Compound & Case & Theory & Remark & Result \\
\hline
aqueous-phase scission of the silicon–germanium bond in SiF$_3$-GeH$_3$ (a molecular model for SiGe) by the OH⁻ ion & plus 3 explicit H2O, etchant conc. 1 M, proceeding associatively & LC-ωPBE-D3(BJ)/SMD//B3LYP-D4 & this method missed its lab check; in ωB97M-V/SMD it lies below a neighboring minimum, so is no barrier from that side & G(TS2, 2 H transfers) − G(separated reactants) at 25 °C 14.6 kJ mol⁻¹; Gibbs energy change from the isolated reactants to the fifth transition state (H transfer) at 25 °C -28.2 kJ mol⁻¹ \\
Σ19 (116)[1$\bar{1}$0] symmetric tilt grain boundary in fcc Rh & - & DFT-r2SCAN & not checked against measurements & Griffith work of fracture to the crystal's plain, relaxed surfaces 4.04 J m⁻²; work of cohesion of the perfect crystal across the grain-boundary planes 5.45 J m⁻² \\